Computed values

Calculations on CuPdSn8 in C222, no. 21 with optPBE-vdW yield a cell volume per atom of 25.3 Å^3/atom.
Calculations on ScZrTi2Sb2 in I4mm, no. 107 with TM yield a cell volume per atom of 20.3 Å^3/atom.
Calculations on CsZnCdBO3Cl2 in R3 with r²SCAN yield a cell volume per atom of 25.0 Å^3/atom.
Calculations on V2Sn3S7Se3 in P3m1, no. 156 with r2SCAN+D3(BJ) yield a cell volume per atom of 22.0 Å^3/atom.
Calculations on Na2LiMoF6 in Fm-3m, no. 225 with r2SCAN+D3(BJ) yield a cell volume per atom of 12.4 Å^3/atom.
Calculations on Ca2AgGa in Fm-3m, no. 225 with r2SCAN+SOC yield a cell volume per atom of 24.6 Å^3/atom.
With HSE06, we obtain for Sr2MgSb2 in Cmc21, no. 36 (uniaxial strain ε = -1.6% along [001]) a cell volume per atom of 33.9 Å^3/atom.
With PBEsol, we obtain for BaSrPt2Ga2Sn4 in Amm2, no. 38 a cell volume per atom of 24.1 Å^3/atom.